crystal & symmetry & functional & result \\
\hline
Zr-Cu-Au-Al compound Zr3Cu2AuAl3 & P-62m & r2SCAN & volume-normalised absorption cross-section of a small spherical particle in water over 400–700 nm 14 μm²/μm³; volume-normalised absorption cross-section of a small spherical particle in water over 700–1350 nm 4.4 μm²/μm³ \\
magnesium cadmium zinc sulfide Mg2CdZnS4 & I-42m & r2SCAN & Bader partial charge averaged over Mg sites 1.68 e; Bader partial charge averaged over Cd sites 0.93 e; Bader partial charge averaged over Zn sites 0.97 e; Bader partial charge averaged over S sites -1.31 e \\
strontium vanadium nitride Sr2VN3 & Cmce & r2SCAN & n(V 3d) per atom summed over filled states 3.2; VBM-referenced center of mass of the occupied V 3d partial DOS -2.74 eV; n(N 2p) per atom summed over filled states 4.4; VBM-referenced center of mass of the occupied N 2p partial DOS -1.91 eV \\
SrRuGa6 & P4/mmm & r2SCAN & V/N 19.2 A^3/atom \\
Ru2Ir & Pnma & r2SCAN & unscreened Drude plasma energy 7.49 eV; minimum unscreened plasma energy over polarizations 6.98 eV; lowest bulk plasmon energy 10.01 eV; opaque-surface solar absorptance α_sol 28 %; visible light transmittance of a 10 nm film 6 %; spectral width of the hyperbolic regime 0.00 eV \\
ScNiTeO6 & P4_2nm & r²SCAN+U & n(Ni 3d) per atom summed over filled states 8.0; VBM-referenced center of mass of the occupied Ni 3d partial DOS -3.40 eV; n(Sc 3d) per atom summed over filled states 1.1; VBM-referenced center of mass of the occupied Sc 3d partial DOS -3.14 eV; n(Te 5s) per atom summed over filled states 0.7; VBM-referenced center of mass of the occupied Te 5s partial DOS -9.76 eV \\
MoV2Se4S2 & P3m1 & r²SCAN+rVV10 & conduction-band density-of-states effective mass 4.4 m0; effective conduction band density of states (300 K) 2.3e+20 cm^-3; separation between the lowest conduction band and the next one of the same spin 0.50 eV; separation between the spin-up and spin-down conduction band minima 0.02 eV; hole effective mass mh* 1.4 m0; m*_DOS,h 0.89 m0 \\
Li7SbO6 & R3 & r2SCAN & elastic stiffness constant C15 11.4 GPa \\